- cubic Y2O3 [Ia-3], N on O's site, charge 0, spin 1/2, about C1 symmetry, nucleus: Y with 5 O at 2.22 to 2.33 Å and 1 N at 2.42 Å, 2.42 Å from the atom with the most spin: r2SCAN on HSE06 geometries Voronoi atomic spin population ρ 0.035 electrons
- a-InGaZnO (In:Ga:Zn = 1:2:1), O atom (bonded to 2 Ga and 1 Zn; to 3 Ga without the defect; 3.90 Å from the defect) at an O vacancy holding one H (charge -1; as H on metal; the missing O was bonded to 3 Ga; nearest metals Ga at 1.4 Å, Zn at 2.0 Å, Ga at 2.3 Å, Zn at 3.0 Å and Ga at 3.2 Å): LAK on r2SCAN geometries (remark: such values missed their lab check; a learned potential made the glass; metals trap two of the electrons, and in HSE06 such forms are almost never as stable as charge +1) electric quadrupole coupling constant C_Q of the O-17 nucleus 4.16 MHz
- W [Im-3m], N trapped at a vacancy, N next to 5 W: r²SCAN N Bader charge -1.46 e, V_Bader(N) 10.0 Å³
- rutile O₂Sn [P4₂/mnm], Pd_Sn: DD-RSH-CAM nearest-neighbour Pd–O distance, charge state +2 1.93 angstrom, Pd displacement from the ideal lattice site, charge state +2 0.10 angstrom, nearest-neighbour Pd–O distance, charge state +1 1.94 angstrom, Pd displacement from the ideal lattice site, charge state +1 0.08 angstrom, nearest-neighbour Pd–O distance, charge state 0 2.00 angstrom, Pd displacement from the ideal lattice site, charge state 0 0.00 angstrom
- wurtzite GaN with substitutional Zn on 12.5% of cations, charge-compensated by N vacancies on 4.17% of the N sublattice, σ = 0, Ga₄₂Zn₆N₄₆ SQS (one configuration), homogeneous P reversal, wurtzite → h-BN-like → inverted wurtzite: r2SCAN+rVV10 volume per cation at the transition state 22.32 Å³, c/a ratio at the transition state 1.394, calculated band-gap energy (at the transition state) 0.56 eV
- ion-pair production in the gas phase (e + CHFClBr → CHFBr⁺ + Cl⁻ + e): B2GP-PLYP-D3(BJ)//ωB97X-D3(BJ) (remark: not checked against measurements) thermochemical onset at 0 K 8.12 eV
- NiSi [Pnma], off-center N_Ni: r2SCAN + defect scattering theory (remark: not checked against measurements) isotropic average of the dilute-limit defect resistivity per at.% 26.7 μΩ cm per at.%, dρ_0,a/dc (c → 0) 17.4 μΩ cm per at.%, specific residual resistivity along the b axis (dilute limit) 25.1 μΩ cm per at.%, specific residual resistivity along the c axis (dilute limit) 37.7 μΩ cm per at.%
- aqueous cleavage of the Si-O bond of Si(CH3)3-OSi(OH)3 (a cluster model of a silylated oxide or low-k film) by water (helped by NH4⁺), direct mechanism with no adduct intermediate, 3 additional explicit waters, etchant concentration 1 mol/L: ωB97M-V/SMD//B3LYP-D4 (remark: this method missed its lab check; the change with temperature is unreliable) Gibbs free energy barrier at 80 °C (largest rise from the reactants or any preceding minimum) 138.8 kJ/mol, common logarithm of the transition-state theory (TST) rate per bond per second in 1 molar etchant at 80 °C -7.7
- monoclinic HfO₂(1̄11) ALD starting surface with 2.3 terminal hydroxyls and 2.3 bridging hydroxyls (OH) per nm², reaction Ru(chd)(CO)3 → Ru(chd)(CO)2* + CO (neutral ligand's displacement; chd = 1,3-cyclohexadiene), 1.31 nm² surface cell: rev-vdW-DF2//r2SCAN+rVV10 (remark: not checked against measurements) reactant adsorption energy (negative if bound) -0.74 eV, energy of reaction between isolated reactants and isolated products 0.52 eV, reaction energy ΔE, separated reactants → separated products, at the most favorable site found 0.45 eV, E_rxn with the gaseous product still adsorbed, relative to the separated reactants 0.30 eV, product desorption energy 0.22 eV
- 2-atom Ag cluster on bare distorted cubic TaN(100), adsorption only, no surface reaction: RPBE (remark: the same calculation in r2SCAN+rVV10 missed its lab check; a soft, vacancy-free slab, unlike the real crystal) energy of the heaped or upright form less the flat-lying form 0.64 eV
- surface-bound Al(N(CH₃)₂)I2 on Al₃Sc (111), Al/Sc-terminated: detailed balance with unit sticking on RPBE//rev-vdW-DF2 (remark: the same calculation in rev-vdW-DF2 missed its lab check on binding energies) log10 k_des (s⁻¹) at 200 °C 8.4, log10 k_des (s⁻¹) at 300 °C 10.0, log10 k_des (s⁻¹) at 400 °C 11.1
- W_Ga with added H near the a-HfO₂/a-InGa₃Zn₂O₈ interface, 1.5 angstroms inside the InGa₃Zn₂O₈ (amorphous) from interface 1: HISS (remark: one site in one model; shallow levels aren't counted; includes a wider rearrangement of the stack) stable charge state q at E_F = E_V (amorphous InGa₃Zn₂O₈) 4 e, equilibrium defect charge in the n-type limit, E_F = E_C of amorphous InGa₃Zn₂O₈ 3 e
- amorphous InGaZnO4 (cooled at 3 K/ps), Ga atom (bonded to 4 O at 1.82 to 1.93 Å), defect-free, quenched sample 2: HSE06 on r2SCAN geometries (remark: such values missed their lab check; a learned potential made the glass) ⁷¹Ga quadrupole coupling constant (C_Q) 16.3 MHz
- bare Mo(110), reaction benzotriazole → C6H5N3* (with its ring open), 1.12 nm² cell: RPBE//r2SCAN+rVV10 (remark: r2SCAN+rVV10 missed its lab check on barriers) transition-state energy relative to the adsorbed state 0.12 eV, saddle-point energy relative to the isolated reactants -1.27 eV
- β-Si₃N₄(0001) with mixed NH₂ (6.0 per nm²) and NH (6.0 per nm²) termination, reaction N-AlMeCl* + NH3 → N-AlCl(NH2)* + CH4 (co-reactant's ligand exchange; following N-H* + AlMe2Cl → N-AlMeCl* + CH4; the grafted Al is bonded to one N and two NH2 of the surface), 1.50 nm² surface cell: rev-vdW-DF2//r2SCAN+rVV10 (remark: not checked against measurements) reactant adsorption energy (negative if bound) -0.37 eV, energy of reaction between isolated reactants and isolated products -0.98 eV, E_rxn with the gaseous product still adsorbed, relative to the separated reactants -1.13 eV, product desorption energy 0.15 eV
- Al(NEt2)3 adsorbed on hydroxylated α-Al2O3(0001), with 15.3 bridging OH per nm², adsorbed without dissociation, 0.73/nm²: r2SCAN+rVV10 (remark: a bond of the surface opens) E_def(surface) 0.99 eV, E(adsorbate in adsorbed geometry) − E(relaxed free adsorbate) 1.60 eV, adsorbate-slab interaction energy, excluding deformation energies -4.31 eV, dispersion component of the adsorption energy from the nonlocal correlation functional -1.01 eV
- addition channel of the gas-phase WO₂Cl₂ + H₂O reaction leading to WO(OH)₂Cl₂: ωB97X-D3(BJ) Hirshfeld atomic charge on tungsten in reactant 1 0.78 e, length of the reacting H–O bond in the second reactant 0.96 angstrom, BO_Mayer(H–O) of the reacting bond in reactant 2 1.00
- O vacancy with added N near the interface of amorphous HfO2 on monolayer WSe2, 2.0 angstroms inside the HfO₂ (amorphous) from interface 1: HISS (remark: one site in one model; includes a wider rearrangement of the stack; not checked against measurements) E_b(N) at constant q = +1 (vs. free N atom, E_b > 0 means bound) 4.97 eV
- gaseous CuH(vtms), vtms: vinyltrimethylsilane, SiC5H12: ωB97X-D3(BJ) magnitude of the dipole moment 4.70 D
- gaseous Ru(dmbd)(CO), name: carbonyl(2,3-dimethylbutadiene)ruthenium: ωB97M-V without VV10//ωB97X-D3(BJ) (remark: not checked against measurements) mean static electronic polarisability 18.5 Å³
- TiSi2 [Fddd], C54 structure, axes b < a < c, in tension along [011], other stresses relaxed: r²SCAN (remark: past the first instability in r2SCAN) transverse strain along [100] at 12.5% tensile strain -1.0 %, transverse strain along [100] at 15% tensile strain -1.3 %, transverse strain along [100] at 17.5% tensile strain -1.7 %, transverse strain along [100] at 20% tensile strain -2.2 %
- monoclinic O₂Zr [P2₁/c], Cu_Zr, charge -2, spin 1/2, about C1 symmetry, nucleus: Zr with 7 O at 2.01 to 2.31 Å, 3.6 Å from the atom with the most spin: DD-PBE0 on HSE06 geometries Voronoi atomic spin population ρ 0.003 electrons
- HCl-induced splitting of Sc(OH)₂(H₂O)-NHSc(OH)₂(H₂O) (ScN model cluster) at its Sc–N bond under aqueous conditions, with 3 extra waters treated explicitly, 1 mol L⁻¹ preassembled etchant, metal first coordinates the incoming group: r2SCAN-D4/SMD//B3LYP-D4 (remark: this method missed its lab check; includes the metal's uptake of water; the metal may hold too few waters; forms with a further bridge, which can be much lower, were left out) ΔG of the reactant complex vs. separated reactants (25 °C) -114.8 kJ/mol, Gibbs free energy change at 25 °C from the separated reactants to transition state 1 (Sc-Cl bond-forming step) -71.3 kJ/mol, Gibbs free energy of the intermediate (bond intact, new non-water ligand on the metal) relative to the separated reactants at 25 °C -114.2 kJ/mol, relative Gibbs energy of TS2 (Sc-N cleavage and H transfer, 25 °C, separated reactants = 0) -63.4 kJ/mol, Gibbs free energy of the product complex relative to the separated reactants at 25 °C -152.6 kJ/mol
- Ti single atom on suspended monolayer h-BN containing a four-atom vacancy cluster (B + 3 nearest neighbours): RPBE on r2SCAN+rVV10 geometries (remark: the same calculation in r2SCAN+rVV10 missed its lab check) binding energy at the most stable site, relative to the free atom (positive = bound) 2.46 eV, energy of the most strongly bound site measured from the adatom state on the pristine sheet -2.09 eV